Computed values

When CdIrAlSn (Cmc2₁) is calculated with r2SCAN, the ΔEf is -0.32 eV atom⁻¹.
We ran PBEsol on In₇N₂PAs₄ (Imm2) and found that its Hill shear modulus is 28.52 GPa, its Young's modulus E in the Hill approximation is 75.49 GPa, its Poisson's ratio (Hill) is 0.323 and its empirically estimated Vickers hardness is 4.307 GPa.
We ran MS0 on P at the S position (P_{S}) (site 1 of 2) in rhodium(III) sulfide (Pbcn) (1 in every 24 substituted) (remark: doubtful: it includes the strain energy of another functional's geometry) and found that its ΔE_sub is 0.83 eV.
We ran optB88-vdW on a sheet of Sn2HfSiO6 (R3) (2 layers) and found that its calculated VBM–CBM gap is 2.49 eV.
We ran PBEsol+DMFT on CrWN₂ (Cm) and found that its largest local d moment surviving at long times in the paramagnet is 2.355 Bohr magnetons and its largest equal-time local magnetic moment of any d shell is 2.797 Bohr magnetons.
We ran HSE06 on the (001) surface of V10Co (C2/m) (11.1 Å film) and found that its mean density of states in a window of roughly ±0.2 eV centred on EF is 0.683 states/eV per atom.
We ran r2SCAN on a neutral Sb antisite on the Hf site (Sb_{Hf}) (3-fold site) in Hf₃C₂Sb (P6₃/mmc) (48-atom supercell, referenced to the pure elements) and found that its energy of formation is 5.09 eV.
When a neutral Cu interstitial in AgCu8Se6 (R-3) (30-atom cell, from the pure elements) is calculated with LDA (remark: doubtful: it includes the strain energy of another functional's geometry), the energy of formation is 0.24 eV.
We ran MS0 on a neutral Zr antisite on the In site (Zr_{In}) in ScZr₉In₂ (P4/mmm) (calculated in a cell of 24 atoms) and found that its mean density of states in a window of roughly ±0.4 eV centred on EF is 1.197 states/eV per atom.
When La₂Co₂Ge₂N(0 1 0) (C2/m) (5.9 Å thick) is calculated with PBEsol, the mean density of states in a window of roughly ±0.2 eV centred on EF is 0.919 states/eV per atom.
When Bi at the Sb position (Bi_{Sb}) in Ni₆SiSb (P4/mmm) (1 in every 4 substituted) is calculated with PBEsol, the mean density of states in a window of roughly ±0.4 eV centred on EF is 0.645 states/eV per atom.
We ran GW (G0W0 from r2SCAN) on ScBi₂InO₆ (R3) and found that its calculated widest gap in the density of states around EF is 4.088 eV and its calculated occupied-unoccupied gap is 4.088 eV.
We ran r2SCAN+D3(BJ) on a neutral Pt vacancy (site 2 of 3) in Th3Pt4 (R-3) (28-atom cell, Th-rich) and found that its energy of formation is -0.35 eV.
When Ti₈CoIr₇Rh₈ (P2) is calculated with HSE06, the calculated VBM–CBM gap is 0.00 eV.
When Sc₈As₃Te₃Se (R3̄m) is calculated with HSE06, the mean density of states in a window of roughly ±0.4 eV centred on EF is 0.400 states/eV per atom.
When SrAuP(0 1 0) (Cmc2₁) (11.5 Å thick) is calculated with SevenNet-l3i5 (machine-learned potential), the surface energy γ is 0.60 J m-2.
We ran PET-MAD-S 1.6 (machine-learned potential) on SrCa2Au3 (P4/mmm) and found that its ΔEf is -0.80 eV atom⁻¹.
We ran TASK on Se substituting for Br (site 2 of 3) in a sheet of AuAlClBr3 (1 in 18) and found that its calculated widest gap in the density of states around EF is 3.080 eV and its calculated occupied-unoccupied gap is 1.118 eV.
We ran r2SCAN on Cd₂OS(1 1 0) (I4̄2d) (3.9 Å thick) and found that its E_vac − E_CBM is 4.14 eV.
When BaPdAg₂ (R3̄m) is calculated with PBEsol (remark: without LO-TO splitting), the maximum zone-center phonon frequency (no LO-TO splitting) is 180 cm-1.
When Pb₅S₂SeTe₂(0 1 0) (C2/m) (6.5 Å thick) is calculated with HSE06, the ionization energy is 4.67 eV.
We ran r2SCAN on Al substituting for Zn (site 1 of 2) in MgBeZn2Te4 (P3m1) (1 in 8) (remark: doubtful: the moment doesn't fit the electron count, so bands are partly filled on this k-mesh) and found that its total spin moment per cell is 0.501 Bohr magnetons and its maximum local spin moment is 0.048 Bohr magnetons.
When a two-dimensional structure of aluminum chloride is calculated with mBEEF, the ionization energy is 8.60 eV.
We ran PBEsol on a neutral Y vacancy (site 1 of 3) in Y5HfN6 (C2/m) (36-atom cell) and found that its mean density of states in a window of roughly ±0.4 eV centred on EF is 0.058 states/eV per atom.
When CdMn2Br6 (C2/m) is calculated with r2SCAN+rVV10, the maximum local spin moment is 4.519 Bohr magnetons.
We ran HISS on Zr₆Ru₅Pd(0 0 1) (Immm) (6.9 Å thick) and found that its calculated VBM–CBM gap is 0.00 eV.
We ran HSE06 on Te substituting for Se (site 1 of 7) in a sheet of In2Ga6Se7S (1 in 14) and found that its ionization energy is 6.24 eV.
When Mg₂ZnTe₃(0 1 0) (Cc) (6.7 Å thick) is calculated with HSE06, the E_vac − E_CBM is 3.36 eV.
When MgHgSi2P4 (I-4) is calculated with HSE06, the calculated VBM–CBM gap is 2.20 eV.
When a neutral Sc-site vacancy (V_{Sc}) in Sc₂IrAl (P4/mmm) (32-atom supercell, referenced to the pure elements) is calculated with PET-MAD-S 1.6 (machine-learned potential), the energy of formation is 2.56 eV.
When the (11-20) surface of GaAl3As2Sb2 (P3m1) (4.2 Å film) is calculated with MS1 (remark: doubtful: it includes the strain energy of another functional's geometry), the surface energy γ is 0.50 J m-2.
We ran MVS on NbNi₂Al(1 1 0) (P4/mmm) (17.6 Å thick) and found that its mean density of states in a window of roughly ±0.2 eV centred on EF is 0.649 states/eV per atom.